[r²SCAN+rVV10] amorphous-phase GeO₂, reaction Ge-O + HF → Ge-F + H-O of one molecule with one Ge-O bond, at one 1.77 Å bond picked for a low product, with the attacked Ge bonded to 4 O, and the leaving O to 2 Ge at an angle of 114° to the bond, in the product (remark: a learned potential made the glass): distance of the departing oxygen atom from the attacked germanium atom = 3.03 Å, distance between the attacked Ge and the F of the molecule = 1.72 Å, F(molecule)–H(transferred) distance = 3.47 Å, O(leaving)–H(transferred) distance = 0.98 Å